DFT results

Compound	Space group	Functional	Magnetic moment per atom [μ_B/atom]
MnTe2	Pa-3	DFT-HSE06	0.34